Simulation summary

At the DFT (LDA) level, c-HfO$_2$ (remark: doubtful: it includes the strain energy of another functional's geometry) shows a total-energy difference E − E_P21/c of 59.40 meV per atom.